Calculations on CsScP2Se4S3 (space group C2) with r2SCAN+rVV10 yield an effective hole mass 2° away from the [101] direction of 1.2 m0, a b-axis hole effective mass of 2.0 m0 and an effective hole mass 14° away from the [10−1] direction of 5.2 m0.
With r2SCAN+rVV10, we obtain for monoclinic As1 Br1 Cd1 (space group P2_1/m, No. 11) a valence-band hole effective mass at an angle of 4° to a of 0.36 m0, a mh* (4° from c*) of 4.5 m0 and a b-axis hole effective mass of 4.7 m0.
Calculations on monoclinic Al1 Br3 N1 Se1 (space group P2_1/c, No. 14) with r2SCAN+rVV10 yield a mh* (13° from c*) of 3.3 m0, a b-axis hole effective mass of 6.9 m0 and a valence-band hole effective mass at an angle of 13° to a of 11 m0.
Calculations on rhombohedral Hg1 Mo1 O8 S2 (space group R-3, No. 148) with r2SCAN+U yield an effective hole mass parallel to the ab plane of 3.4 m0 and an effective hole mass along the crystallographic c axis of 43 m0.
Calculations on orthorhombic GeF2 (germanium(II) fluoride) (space group Pnma, No. 62) with r2SCAN+rVV10 yield a b-axis hole effective mass of 3.3 m0, a mh* along a of 4.9 m0 and an effective hole mass along the crystallographic c axis of 9.9 m0.
With r2SCAN+rVV10, we obtain for monoclinic Bi1 Na1 Pb2 Se4 (space group P2/m, No. 10) a hole effective mass at 15° from the a* axis of 0.43 m0, a b-axis hole effective mass of 1.1 m0 and a hole eff. mass (15° from c) of 1.3 m0.
Calculations on K2Ag2CaCl6 (space group C2/m) with r2SCAN+rVV10 yield a b-axis hole effective mass of 1.4 m0, a valence-band hole effective mass at an angle of 10° to a of 2.2 m0 and a mh* (10° from c*) of 22 m0.
Calculations on orthorhombic LaYO3 (lanthanum yttriate) (space group Ibca, No. 73) with r²SCAN yield an effective hole mass along the crystallographic c axis of 3.8 m0, a mh* along a of 6.6 m0 and a b-axis hole effective mass of 9.4 m0.
Calculations on monoclinic Mo1 O8 P2 (space group P2_1/c, No. 14) with r²SCAN yield a mh* along a of 4.8 m0.
Calculations on tetragonal Cs2 H3 Rb1 (space group I4/mmm, No. 139) with r2SCAN+rVV10 yield an effective hole mass parallel to the ab plane of 0.76 m0 and an effective hole mass along the crystallographic c axis of 1.3 m0.
With r2SCAN+rVV10, we obtain for HgInSBr (space group P3m1) an effective hole mass parallel to the ab plane of 4.5 m0 and an effective hole mass along the crystallographic c axis of 0.23 m0.
Calculations on RbNd(CO3)2 (space group C2/c) with r²SCAN yield an effective hole mass 21° away from the [101] direction of 3.1 m0, a b-axis hole effective mass of 6.1 m0 and an effective hole mass 9° away from the [10−1] direction of 17 m0.
With r²SCAN, we obtain for tetragonal Ba1 O4 Sr1 Ti1 (space group I4mm, No. 107) an effective hole mass parallel to the ab plane of 2.5 m0 and an effective hole mass along the crystallographic c axis of 1.6 m0.
With r²SCAN, we obtain for YTiIrO6 (space group C2/c) an effective hole mass 2° away from the [10−1] direction of 5.1 m0, a b-axis hole effective mass of 6.4 m0 and a hole effective mass at 29° from the a* axis of 15 m0.
Calculations on monoclinic H3 K1 O6 P2 (space group P2_1/c, No. 14) with r²SCAN yield a b-axis hole effective mass of 11 m0 and a hole eff. mass (2° from c) of 48 m0.
Calculations on monoclinic Br4 In1 Mn1 Tl1 (space group P2_1/m, No. 11) with r2SCAN+U+rVV10 yield a hole eff. mass (5° from c) of 1.3 m0, a b-axis hole effective mass of 2.0 m0 and a hole effective mass at 5° from the a* axis of 3.0 m0.
With r²SCAN, we obtain for orthorhombic Ag1 Mn1 Pa1 S4 (space group Imma, No. 74) a b-axis hole effective mass of 0.72 m0, a mh* along a of 0.79 m0 and an effective hole mass along the crystallographic c axis of 27 m0.
With r2SCAN+U, we obtain for monoclinic VF3 (vanadium trifluoride) (space group C2/c, No. 15) a b-axis hole effective mass of 7.0 m0, an effective hole mass 13° away from the [10−1] direction of 7.1 m0 and an effective hole mass 19° away from the [101] direction of 9.7 m0.
Calculations on rhombohedral C4 Mn3 O12 Pb1 (space group R32, No. 155) with r2SCAN+U yield an effective hole mass parallel to the ab plane of 5.9 m0 and an effective hole mass along the crystallographic c axis of 3.7 m0.
Calculations on orthorhombic O11 P2 Re2 (space group Pnma, No. 62) with r²SCAN yield a b-axis hole effective mass of 1.1 m0, a mh* along a of 1.6 m0 and an effective hole mass along the crystallographic c axis of 7.8 m0.
Calculations on orthorhombic Al2 Ca5 N8 Si2 (space group Pbcn, No. 60) with r²SCAN yield a b-axis hole effective mass of 0.74 m0, a mh* along a of 1.9 m0 and an effective hole mass along the crystallographic c axis of 7.6 m0.
Calculations on Na4LiFeF8 (space group Cmmm) with r2SCAN+U yield an effective hole mass along the crystallographic c axis of 5.4 m0 and a mh* along a of 18 m0.
Calculations on LuScS2Br2 (space group Pmm2) with r2SCAN+rVV10 yield a mh* along a of 0.49 m0, a b-axis hole effective mass of 0.60 m0 and an effective hole mass along the crystallographic c axis of 5.2 m0.
With r²SCAN, we obtain for monoclinic Cs2W(O2)4 (cesium tetraperoxotungstate(VI)) (space group P2_1/c, No. 14) a b-axis hole effective mass of 36 m0.
Calculations on K2SnAs2S6 (space group P-3) with r2SCAN+rVV10 yield an effective hole mass parallel to the ab plane of 1.6 m0 and an effective hole mass along the crystallographic c axis of 7.2 m0.
With r2SCAN+U, we obtain for NaCr2MoF8 (space group C2/m) an effective hole mass 17° away from the [10−1] direction of 17 m0 and a b-axis hole effective mass of 39 m0.
Calculations on rhombohedral Pa1 Se3 Tl1 (space group R-3, No. 148) with r2SCAN+rVV10 yield an effective hole mass parallel to the ab plane of 0.56 m0 and an effective hole mass along the crystallographic c axis of 1.4 m0.
With r2SCAN+rVV10, we obtain for trigonal As2 Cl9 Cs3 (space group P-3m1, No. 164) an effective hole mass parallel to the ab plane of 1.9 m0 and an effective hole mass along the crystallographic c axis of 0.62 m0.
With r2SCAN+rVV10, we obtain for triclinic C34H28N6O2 (space group P-1, No. 2) an effective hole mass 10° away from the [01−1] direction of 1.9 m0, an effective hole mass 9° away from the [011] direction of 6.0 m0 and a hole effective mass at 4° from the a* axis of 25 m0.
Calculations on tetragonal Ba1 Cu1 O5 Pr2 (space group P4/mbm, No. 127) with r²SCAN yield an effective hole mass parallel to the ab plane of 17 m0 and an effective hole mass along the crystallographic c axis of 2.9 m0.
Calculations on tetragonal Nb1 Rb2 S4 Tl1 (space group I-4, No. 82) with r2SCAN+rVV10 yield an effective hole mass parallel to the ab plane of 3.0 m0 and an effective hole mass along the crystallographic c axis of 2.5 m0.
With r2SCAN+U, we obtain for trigonal Co4 O9 Ta2 (space group P-3c1, No. 165) an effective hole mass parallel to the ab plane of 18 m0 and an effective hole mass along the crystallographic c axis of 41 m0.